DFT results

- monoclinic arsenic triselenide (As2Se3) [P21/m, #11]: r²SCAN+rVV10 layer thickness between outermost nuclei 6.83 Å, layer spacing in the crystal 9.65 Å, shortest contact between layers 3.69 Å
- alpha-quartz SiO2 [P3221], self-trapped hole: r²SCAN trapping energy 0.68 eV, level above valence band 2.05 eV, distortion energy 1.37 eV, hopping barrier 0.08 eV
- orthorhombic yttrium fluoride, Ca-for-Y substitution: HSE06 (remark: further charges may be stable) transition level above valence band (0/-1) 1.03 eV, transition level below conduction band (0/-1) 9.21 eV
- rhombohedral SrAl2O7B2(01-12) slab [R-3c, #167], terminated by half a layer of O over half a layer of Sr, half a layer of O and B, from the bulk band edges: r²SCAN ionization potential 7.4 eV
- orthorhombic Bi4O4Se3(1 0 2) slab [Amm2, #38], terminated by O over Bi and, on the other side, terminated by O over BiSe: r²SCAN mean surface energy 0.34 J/m², mean tensile surface stress averaged over directions 0.1 N/m
- cubic BiCoZr [F-43m, #216], Sb-for-Bi substitution, in the growth that favours it most: r²SCAN with HSE06 band edges formation energy with Fermi level at valence band top (charge 0) -0.06 eV
- rhombohedral NiZnO2(10-14) slab [R-3m, #166], terminated by NiZnO2 over NiZnO2, from the bulk band edges: r²SCAN+U ionization potential 5.1 eV
- orthorhombic CdMg2S3 [Fdd2, #43], S interstitial: r²SCAN with HSE06 band edges zero phonon line (electron capture at charge +1) 2.92 eV, relaxation energy (electron capture at charge +1) 0.48 eV, mean phonon energy (electron capture at charge +1) 39 meV, lower bound on the Huang Rhys factor (electron capture at charge +1) 12.3, classical barrier to nonradiative capture (electron capture at charge +1) 3.15 eV, emission peak if radiative (electron capture at charge +1) 2.45 eV
- tetragonal zinc silicate (Zn2SiO4) [I-42d, #122], (1 1 0) surface, terminated by O over O and Zn: r²SCAN filled surface states above valence top 0.78 eV, tensile surface stress averaged over directions -1.1 N/m
- Zn1.8Mg0.2PN3 [Cmc21], random alloy: r²SCAN volume 10 Å³ per atom
- monoclinic BiBaBS4 [C2/m, #12], Cr-for-Bi substitution: HSE06 transition level above valence band (+3/+2) 0.31 eV, transition level below conduction band (+3/+2) 2.47 eV, transition level above valence band (+2/0) 1.17 eV, transition level below conduction band (+2/0) 1.61 eV, transition level above valence band (0/-1) 1.39 eV, transition level below conduction band (0/-1) 1.40 eV
- Cu2InAlSe4 [I-4], Si on Al's site: r²SCAN with HSE06 band edges transition level above valence band (+1/0) 1.45 eV, transition level below conduction band (+1/0) 0.01 eV
- tetragonal gadolinium molybdate (Gd2Mo3O12) [P-421m, #113], (0 0 1) surface, terminated by O over Mo: r²SCAN moment within spheres of topmost atoms (Gd) 6.85 μB
- alpha-Al2O3 [R-3c], Mg on Al's site next to Ti on Al's site: PBE0 binding energy (positive if they attract) (Mg_Al(0) + Ti_Al(+1) → Mg_Al–Ti_Al(+1)) 0.20 eV, binding energy (positive if they attract) (Mg_Al(-1) + Ti_Al(+1) → Mg_Al–Ti_Al(0)) 0.57 eV, binding energy (positive if they attract) (Mg_Al(-1) + Ti_Al(0) → Mg_Al–Ti_Al(-1)) 0.10 eV, binding energy (positive if they attract) (Mg_Al(-1) + Ti_Al(-1) → Mg_Al–Ti_Al(-2)) -0.46 eV
- cubic boron arsenide [F-43m, #216], As-on-B antisite defect complexed with an As-on-B antisite defect: HSE06 binding energy (positive if they attract) (As_B(+1) + As_B(+2) → As_B–As_B(+3)) -0.77 eV, binding energy (positive if they attract) (As_B(+1) + As_B(+1) → As_B–As_B(+2)) -0.30 eV, binding energy (positive if they attract) (As_B(0) + As_B(+1) → As_B–As_B(+1)) 0.27 eV, binding energy (positive if they attract) (As_B(0) + As_B(0) → As_B–As_B(0)) 0.57 eV
- tetragonal RhMgSr2O6(1 1 0) slab [I4/m, #87], terminated by O over MgRhO2, from the bulk band edges: HSE06 ionization potential 6.7 eV